First-principles data

When the (0001) surface plane of molybdenum sulfide selenide (MoSeS) in P$\bar{3}$m1 (Se termination above Mo) is calculated with r²SCAN+rVV10, the outward relaxation of surface Se atoms relative to the slab center is 0.00 angstrom.
We ran r²SCAN+U on gamma-cobalt metavanadate(010) surface in P$\bar{1}$ (O (out of 3 O) termination above 2 O (out of 3 O) and V) and found that its outward relaxation of surface O atoms relative to the slab center is 0.00 angstrom.
We ran r2SCAN on cubic double perovskite Sr$_{2}$GaSbO$_{6}$(110) surface (half a plane of O termination above Sr$_{2}$GaSbO$_{2}$) and found that its outward relaxation of surface O atoms relative to the slab center is -0.23 angstrom.
We ran r2SCAN on the (011) surface plane of YCo$_{2}$RhSi$_{2}$ (yttrium cobalt rhodium silicide) in Imma (half a plane of Co termination above Y) and found that its outward relaxation of surface Co atoms relative to the slab center is -0.08 angstrom.